Computed values

Q: What does HSE06 hybrid DFT give for a neutral Sr vacancy in Sr2Ru3O8 (C2/m) (26-atom cell, from the pure elements) (remark: doubtful: it includes the strain energy of another functional's geometry)?
A: The formation enthalpy is 7.79 eV.

Q: What does r2SCAN meta-GGA give for a neutral Ni-site vacancy (VNi) (site 1 of 3) in trinickel silicide (I4/mmm) (32-atom cell, Ni-rich)?
A: The formation enthalpy is 1.36 eV.

Q: What does HSE06 hybrid DFT give for a neutral Mn-site vacancy (VMn) (next to 3 Ge, 10 Mn and 2 Si) in Mn<sub>10</sub>Ge<sub>3</sub>Si<sub>3</sub> (P-62m) (32-atom cell, from the pure elements) (remark: doubtful: it includes the strain energy of another functional's geometry)?
A: The formation enthalpy is 1.22 eV.

Q: What does PET-OMAD-S (machine-learned potential) give for a neutral Ir-site vacancy (VIr) in PtIr<sub>2</sub>Zr (P4/mmm) (32-atom cell, from the pure elements)?
A: The formation enthalpy is 1.96 eV.

Q: What does DFT (PBEsol) give for neutral Al on the Zr site (AlZr) in Al<sub>4</sub>Ta<sub>2</sub>Zr (I4/mmm) (28-atom cell, from the pure elements)?
A: The formation enthalpy is 2.87 eV.

Task: estimate the r2SCAN meta-GGA result for a neutral O-site vacancy (VO) in HZO (I4<sub>1</sub>/a) (24-atom cell, from the pure elements).
Answer: formation enthalpy 6.46 eV

Task: estimate the PET-OMat-S (machine-learned potential) result for neutral Mo on the Ge site (MoGe) (next to 2 Ge and 8 Nb) in MoNb<sub>4</sub>Ge<sub>3</sub> (C2/c) (32-atom cell, from the pure elements).
Answer: formation enthalpy 1.93 eV

Q: What does DFT-LDA give for neutral Cu on the Ni site (CuNi) in Cu<sub>2</sub>NiSi (I-4m2) (32-atom cell, from the pure elements) (remark: doubtful: it includes the strain energy of another functional's geometry)?
A: The formation enthalpy is 0.43 eV.